DFT results

transition-state theory on ωB97M-V//r2SCAN+rVV10 gives the reaction [C6H4N3]* + Ru(EtCp)2 → EtCp* + [C6H4N3]Ru(EtCp) (Ru(EtCp)2 = bis(ethylcyclopentadienyl)ruthenium) at a full inhibitor layer of benzotriazole (bound by benzotriazole + OH* → C6H4N3* + H2O; 2.1 per nm²), less one molecule per cell, on a-SiO₂ with a surface OH coverage of 4.1 per nm² (1.45 nm² cell, gas at 10 Pa) (remark: not checked against measurements; from a constrained structure, not a true saddle; one patch of a glass that a learned potential made; the reference layer relaxed to a lower form; the slab has a lower form; with estimated vibrations) a common logarithm of the forward reaction rate coefficient (per second, from the adsorbed state) at 250 °C of -12.0.
transition-state theory on rev-vdW-DF2//r2SCAN+rVV10 gives the reaction O-H* + Mo(PhEt)2 → O-Mo(PhEt)(PhEt·H)* (Mo(PhEt)2 = bis(ethylbenzene)molybdenum) at a full inhibitor layer of acetic acid (bound by AcOH + OH* → C2H3O2* + H2O; 5.4 per nm²) on a-Al₂O₃ with a surface OH coverage of 7.2 per nm² (1.11 nm² cell, gas at 10 Pa) (remark: not checked against measurements; an unconfirmed saddle; one patch of a glass that a learned potential made; the reference layer relaxed to a lower form; the slab has a lower form; with estimated vibrations) a common logarithm of the forward reaction rate coefficient (per second, from the adsorbed state) at 250 °C of -33.0.
transition-state theory on HSE06-D3(BJ)//r2SCAN+rVV10 predicts that the reaction N-H* + Ru(EtCp)(dmpd) → N-Ru(dmpd)* + EtCpH (Ru(EtCp)(dmpd) = (2,4-dimethylpentadienyl)(ethylcyclopentadienyl)ruthenium) at a full inhibitor layer of acetylacetone (enol) (bound by Hacac + NH2* → C5H7O2* + NH3; 3.4 per nm²) on amorphous Si3N4 with 4.3 NH2 and 4.3 NH per nm² (1.16 nm² cell, gas at 10 Pa) (remark: not checked against measurements; from a constrained structure, not a true saddle; its edge-sharing tetrahedra may be unusually reactive; one patch of a glass that a learned potential made; the slab has a lower form; with estimated vibrations) has a common logarithm of the forward reaction rate coefficient (per second, from the adsorbed state) at 250 °C of -83.0.
transition-state theory on rev-vdW-DF2//r2SCAN+rVV10 predicts that the reaction [CH2O]* + Hf(NEtMe)4 → NEtMe* + [CH2O]Hf(NEtMe)3* (Hf(NEtMe)4 = tetrakis(ethylmethylamido)hafnium) at a full inhibitor layer of trimethoxy(propyl)silane (bound by Si(nPr)(OMe)3 → SiC5H13O2* + CH2O* + ½ H2; 2.0 per nm²) on bare W(110) slab (1.48 nm² cell, gas at 10 Pa) (remark: not checked against measurements; other bonds change too; with estimated vibrations) has a common logarithm of the forward reaction rate coefficient (per second, from the adsorbed state) at 250 °C of -12.3.
transition-state theory on rev-vdW-DF2//r2SCAN+rVV10 gives the reaction [S]* + Ru(tmm)(CO)3 → [S]Ru(tmm)(CO)2* + CO (Ru(tmm)(CO)3 = tricarbonyl(trimethylenemethane)ruthenium) at a full inhibitor layer of benzenethiol (bound by PhSH → C6H5* + S* + ½ H2; 1.9 per nm²) on bare Ru(0001) slab (1.57 nm² cell, gas at 10 Pa) (remark: not checked against measurements; an unconfirmed saddle; with estimated vibrations) a common logarithm of the forward reaction rate coefficient (per second, from the adsorbed state) at 250 °C of -1.5.
transition-state theory on rev-vdW-DF2//r2SCAN+rVV10 predicts that the reaction ZnEt2 → C4H9Zn* + H* (by C-H scission, with the H going to the surface's N; ZnEt2 = diethylzinc) on TiN (100), bare (1.16 nm² cell, gas at 10 Pa) (remark: this method missed its lab check on sticking probabilities; with estimated vibrations) has a common logarithm of the forward reaction rate coefficient (per second, from the adsorbed state) at 250 °C of 0.9.
transition-state theory on ωB97M-V//r2SCAN+rVV10 predicts that the reaction O-H* + Hf(NMe2)4 → O-Hf(NMe2)3* + HNMe2 (Hf(NMe2)4 = tetrakis(dimethylamido)hafnium) at a full inhibitor layer of trimethoxy(phenyl)silane (bound by SiPh(OMe)3 + H* → SiC8H11O2* + CH4O; 2.5 per nm²) on a-HfO₂ with a surface OH coverage of 6.7 per nm² (1.19 nm² cell, gas at 10 Pa) (remark: not checked against measurements; from a constrained structure, not a true saddle; one patch of a glass that a learned potential made; with estimated vibrations) has a common logarithm of the forward reaction rate coefficient (per second, from the adsorbed state) at 250 °C of -31.8.
transition-state theory on optB88-vdW//r2SCAN+rVV10 gives the reaction O-H* + Ru(PhEt)(Et-chd) → O-Ru(Et-chd)(PhEt·H)* (Ru(PhEt)(Et-chd) = (1-ethyl-1,4-cyclohexadiene)(ethylbenzene)ruthenium) on hydroxylated monoclinic ZrO2(-111), with 4.5 bridging OH per nm² (1.33 nm² cell, gas at 10 Pa) (remark: r2SCAN+rVV10 missed its lab check on sticking probabilities; a higher saddle may lie on the way; a lower path may exist; with estimated vibrations) a common logarithm of the forward reaction rate coefficient (per second, from the adsorbed state) at 250 °C of -7.5.
transition-state theory on rev-vdW-DF2//r2SCAN+rVV10 gives the reaction [C5H6N]* + Ru(tmm)(CO)3 → [C5H6N]Ru(tmm)(CO)2* + CO (Ru(tmm)(CO)3 = tricarbonyl(trimethylenemethane)ruthenium) at a full inhibitor layer of pyridine (bound by pyridine + H* → C5H6N*; 1.4 per nm²) on amorphous TiO2 with 4.1 OH per nm² (1.46 nm² cell, gas at 10 Pa) (remark: not checked against measurements; from a constrained structure, not a true saddle; one patch of a glass that a learned potential made; the reference layer relaxed to a lower form; with estimated vibrations) a common logarithm of the forward reaction rate coefficient (per second, from the adsorbed state) at 250 °C of -10.4.
transition-state theory on optB88-vdW//r2SCAN+rVV10 gives the reaction [C2H3O2]* + Hf(NMe2)4 → NMe2* + [C2H3O2]Hf(NMe2)3 (Hf(NMe2)4 = tetrakis(dimethylamido)hafnium) at a full inhibitor layer of acetic acid (bound by AcOH + OH* → C2H3O2* + H2O; 3.4 per nm²), less one molecule per cell, on a-WO₃ surface (4.1 OH nm⁻²) representing the native oxide of tungsten (1.46 nm² cell, gas at 10 Pa) (remark: not checked against measurements; from a constrained structure, not a true saddle; may be too low, as electrons probably enter the slab's coarsely sampled conduction band; one patch of a glass that a learned potential made; with estimated vibrations) a common logarithm of the forward reaction rate coefficient (per second, from the adsorbed state) at 250 °C of -2.9.